Computed values

When a neutral Ti-site vacancy (V_Ti) (3-fold site) in In1 N2 Ti3 (space group P63/mmc, no. 194) (48 atoms per supercell, pure elements as reference) is calculated with PBEsol, the E_form is 2.77 eV.

When a free-standing 2D crystal of Br2 Co1 O3 Sb2 (space group P-1, no. 2) (1 layer thick) is calculated with rVV10 (remark: not the ground state), the hole effective mass (harmonic mean over directions) is 1.898 m_0 and the maximum site-projected spin moment is 2.422 μ_B.

When Ba1 Be1 H1 P1 (space group P3m1, no. 156) is calculated with PBEsol, the theoretical smallest valence-to-conduction band gap at the same k-point is 2.075 eV.

We ran r²SCAN+D4 on N incorporated on the O sublattice (N_O) in a sheet of I2 O2 Sr2 Zn1 (substituted fraction x = 1/8) and found that its work function Φ is 5.40 eV.

When ordered Sn0.5Ge0.5 (space group P-4m2, no. 115) is calculated with r2SCAN, the lattice constant a is 4.330 angstrom and the cell length c is 12.33 angstrom.

We ran r2SCAN on Bi substituting for Hf in HfTe3 (space group P21/m) (1 in 8) (remark: doubtful: it includes the strain energy of another functional's geometry) and found that its energy of substitution is 3.31 eV.

We ran SevenNet-l3i5 (machine-learned potential) on Ni incorporated on the Si sublattice (Ni_Si) (site 2 of 3) in Mg9 Si5 (space group P63/m, no. 176) (substituted fraction x = 1/10) and found that its energy of substitution is -0.40 eV.

When a neutral vanadium-site vacancy (v_V) (site 1 of 2) in C5 Nb1 Ta2 V2 (space group R3m, no. 160) (40 atoms per supercell, pure elements as reference) is calculated with PBEsol, the E_form is 5.07 eV.

We ran LDA on the (11-20) face of Br6 Cs1 Mn1 Y1 (space group P312, no. 149) (3.5 Å thick film) and found that its ionization potential is 5.61 eV.

We ran PBEsol on the (10-10) face of Ga1 Ir1 V1 (space group P-62m, no. 189) (6.2 Å thick film) and found that its work function Φ is 4.71 eV.

When P incorporated on the S sublattice (P_S) (site 1 of 3) in Pt4 S4 Se1 Te3 (space group Cm, no. 8) (substituted fraction x = 1/12) is calculated with HSE06, the theoretical E_LUMO − E_HOMO is 0.000 eV.

When a neutral Ni-on-Pt antisite (Ni_Pt) (next to 7 Al and 1 Ni) in Al7 Cu1 Ni1 Pt3 (space group Amm2, no. 38) (24-atom simulation cell) is calculated with HSE03, the electronic DOS in a window of about ±0.4 eV centered on the Fermi energy is 0.310 states/eV per atom.

We ran PET-OMat-S (machine-learned potential) on Au1 In1 Pd3 (space group Cmcm, no. 63) and found that its shear modulus (VRH average) is 30.66 GPa, its VRH-averaged elastic modulus E is 85.14 GPa, its Hill-averaged Poisson ratio is 0.388, its vL (polycrystal) is 3.719 km s⁻¹, its transverse sound velocity vt of the polycrystalline aggregate is 1.589 km s⁻¹ and its elastic-constant Debye temperature TD is 206.9 K.

When the (100) face of Al2 As2 In3 P3 (space group Imm2, no. 44) (6.1 Å thick film) is calculated with HSE06, the theoretical energy band gap is 0.92 eV.

When Cu2 Lu1 Si2 (space group I4/mmm, no. 139) is calculated with PBEsol, the mean atomic volume is 14.8 Å³ per atom.

We ran PBEsol on Al3 Fe1 Ti2 (space group P63/mmc, no. 194) and found that its heat of formation is -0.37 eV atom⁻¹.

When In substituting for Sn (site 1 of 2) in MgZnSn2As4 (space group I-4) (1 in 10) is calculated with r2SCAN, the lattice constant a is 5.958 angstrom, the cell length c is 11.91 angstrom, the average nearest-neighbor distance at the 4-coordinate dopant site is 2.628 angstrom and the relative variation of the volume per atom is -0.079 %.

When Ag1 Cu4 Pt3 (space group Pmm2, no. 25) is calculated with SevenNet-l3i5 (machine-learned potential), the shear modulus (VRH average) is 45.18 GPa, the VRH-averaged elastic modulus E is 124.6 GPa, the highest zone-center phonon frequency of the computed cell is 228.6 cm-1, the Hill-averaged Poisson ratio is 0.379, the vL (polycrystal) is 4.068 km s⁻¹ and the transverse sound velocity vt of the polycrystalline aggregate is 1.799 km s⁻¹.

When Ca incorporated on the Ru sublattice (Ca_Ru) in orthorhombic RuB2 (substituted fraction x = 1/8) is calculated with TM, the electronic DOS in a window of about ±0.4 eV centered on the Fermi energy is 0.281 states/eV per atom.

We ran HLE16 on Zn substituting for Cd in Cs2CdNiF6 (space group Fm-3m) (1 in 4) (remark: not the ground state) and found that its total magnetic moment per cell is 8.002 μ_B and its maximum site-projected spin moment is 1.651 μ_B.

We ran r²SCAN+rVV10 on Cu incorporated on the Cd sublattice (Cu_Cd) in Cd2 Mn1 O6 Sb1 (space group C2/m, no. 12) (substituted fraction x = 1/8) (remark: not the ground state) and found that its theoretical E_LUMO − E_HOMO is 0.395 eV.

We ran r²SCAN+SOC on the (100) face of Al1 Ga1 Pt2 Sr1 (space group I-4m2, no. 119) (4.2 Å thick film) (remark: doubtful) and found that its electronic DOS in a window of about ±0.2 eV centered on the Fermi energy is 0.615 states/eV per atom.

We ran HSE06 on Hf5ScRu4Ni2 (space group I4/mmm) and found that its electronic DOS in a window of about ±0.4 eV centered on the Fermi energy is 0.451 states/eV per atom and its energy of mixing ΔE_mix (reference states: Sc3Ru2Ni and Hf3Ru2Ni, both in space group P4/mmm) is -20.70 meV/atom.

When the (010) face of PtSn4-type IrSn4 (11.5 Å thick film) is calculated with vdW-DF-cx, the electronic DOS in a window of about ±0.2 eV centered on the Fermi energy is 0.474 states/eV per atom.

When B3 Ba4 Li1 N6 (space group Im-3m, no. 229) is calculated with HSE06, the ρ is 4.633 g/cm3, the mean distance to the closest neighbouring atom is 1.860 angstrom, the lattice constant a is 7.842 angstrom and the mean Ba–neighbor distance (6 nearest neighbors) is 2.840 angstrom. In experiments on it, the density is 4.564 g/cm³ (cubic, X-ray density) and a = 7.88 Å (cubic).

When Se incorporated on the Cl sublattice (Se_Cl) in Cl2 Si1 Sr3 (space group C2/m, no. 12) (substituted fraction x = 1/10) is calculated with PBEsol, the energy of substitution is 0.03 eV.

When Sr2CuAgZn (space group Cm) is calculated with BEEF-vdW, the electronic DOS in a window of about ±0.4 eV centered on the Fermi energy is 0.553 states/eV per atom and the energy of mixing ΔE_mix (reference states: Sr2Cu2Zn and Sr2Ag2Zn, both in space group Immm) is 5.968 meV/atom.

When a neutral Ni-site vacancy (V_Ni) in Ni2 Si3 (space group P63/mmc, no. 194) (supercell of 40 atoms, under silicon-rich conditions) is calculated with HSE06 (remark: doubtful: it includes the strain energy of another functional's geometry), the E_form is 1.32 eV.

We ran HSE06 on the (101) surface of Nb5Ir4Pd (space group P4/mmm) (11.2 Å film) and found that its electronic DOS in a window of about ±0.2 eV centered on the Fermi energy is 0.614 states/eV per atom.

When the (100) surface of SrPdAl3 (space group I4mm) (8.7 Å film) is calculated with optB88-vdW (remark: doubtful), the electronic DOS in a window of about ±0.2 eV centered on the Fermi energy is 0.488 states/eV per atom.

We ran PBEsol on Ga4 Ir2 Mn1 (space group C2/m, no. 12) and found that its total magnetic moment per atom is 0.45 μ_B/atom.

When a neutral Sr-site vacancy (V_Sr) in Nb2 O7 Sr2 (space group C2/m, no. 12) (33-atom simulation cell) is calculated with r²SCAN+D3(BJ), the total magnetic moment per cell is 2 μ_B and the maximum site-projected spin moment is 0.768 μ_B.